DFT results

BaBiAs (space group P21/m)
functional: DFT (LDA)
remark: doubtful: it includes the strain energy of another functional's geometry
formation energy: -0.77 eV per atom

CaAlIn (space group I4/mmm)
functional: DFT (LDA)
formation energy: -0.35 eV per atom

Hf₄ZnP (hafnium zinc phosphide) (space group I422, No. 97)
functional: DFT (r2SCAN)
formation energy: -0.67 eV per atom

Y₃PdAl₃Ge₂ (yttrium palladium aluminum germanide) (space group P6̄2m, No. 189)
functional: MACE-MPA-0 (machine-learned potential)
formation energy: -0.83 eV per atom

Ba3Sr5Si16 (space group Pm)
functional: DFT (LDA)
remark: doubtful: it includes the strain energy of another functional's geometry
formation energy: -0.33 eV per atom

Ag2CuSiS4 (space group I-4)
functional: hybrid DFT (HSE06)
formation energy: -0.38 eV per atom

La-Cu-Al compound LaCu₂Al (space group P6₃/mmc, No. 194)
functional: WC
formation energy: -0.32 eV per atom

baddeleyite-type NbNO (space group P21/c)
functional: DFT-PBEsol
formation energy: -1.92 eV per atom

AgAuN4Te2 (space group P-1)
functional: DFT (LDA)
formation energy: 0.08 eV per atom

Ge3P4 (space group P-43m)
functional: DFT (LDA)
remark: doubtful: it includes the strain energy of another functional's geometry
formation energy: 0.03 eV per atom

AlGa₃N₂Sb₂ (space group Cmm2, No. 35)
functional: DFT-PBEsol
formation energy: -0.04 eV per atom

WMoZr₂Ge₄Si₄ (space group C222, No. 21)
functional: hybrid DFT (HSE06)
formation energy: -0.32 eV per atom